DFT-PBEsol predicts that a film, in (110) orientation, of Al1 Cu1 (about 10 Å thick, with Sn for the outermost Al) has a work function of 3.99 eV.
DFT-PBEsol gives B2 MgLi (110) (space group Pm-3m) (19.4 Å film) a surface energy of 0.74 J/m².
hybrid DFT (HSE06) gives sulfur-site bromine (BrS) (site 3 of 4) in ordered In0.25Ga0.75S (space group P3m1) (1 in 16) (remark: doubtful) a net spin moment of the cell of 0.497 μB and a largest spin moment on one atom of 0.032 μB.
DFT-PBE gives Zn substituting for Ag in L12 AgPt3 (space group Pm-3m) (1 in 8) a density of states within about 0.4 eV of the Fermi level of 0.875 states/eV per atom.
revPBE gives the (0001) surface of hcp Tc (space group P63/mmc) (13.2 Å film) a density of states within about 0.2 eV of the Fermi level of 0.804 states/eV per atom.
PET-MAD-S 1.6 (machine-learned potential) gives neutral tin on the silicon site (SnSi) in Ge3 Si2 Sn1 (space group I-4m2) (under +1% of biaxial strain in the (001) plane, 54-atom cell, from the pure elements) a defect formation energy of 0.05 eV.
WC predicts that a (110) film of TaC (about 10 Å thick, with Nb for the outermost Ta) has a work function of 3.86 eV.
r2SCAN+D3(BJ) gives a neutral sulfur vacancy defect (VS) (site 1 of 4) in ordered MoSSe0.25Te0.75 (space group P3m1) (36-atom cell) a mean outward shift of the defect site's first shell of neighbours of 0.056 Å and a largest shift of a host atom of 0.151 Å.